{"formula": "m-HfO₂(1̄11) fluorinated to 18.3 F per nm²", "case": "top Hf atom (originally bonded to 6 F; already out on the surface, 6.3 Å from its lattice site) carrying 4 C2H5 (the surface has 4 F fewer), 1.31 nm² supercell with the surface rebuilt", "xc": "r2SCAN+rVV10", "remark": "includes a rearrangement of the surface; the surface has many rebuilt forms, and lower ones may exist; the surface is metastable, as it has a lower form", "QTAIM charge of the Hf atom [e]": 2.28, "total Bader charge of the ligands [e]": -1.92, "outward relaxation of the Hf atom [Å]": 0.20, "shortest bond length between the Hf atom and the surface [Å]": 2.09, "number of surface bonds retained by the Hf atom": 1}